First-principles data

[LDA] Y2TaNbO8 [P-1] (remark: doubtful: it includes the strain energy of another functional's geometry): ΔH_mix relative to YNbO4 (P21/c) and YTaO4 (P21/c) = 0.094 meV atom⁻¹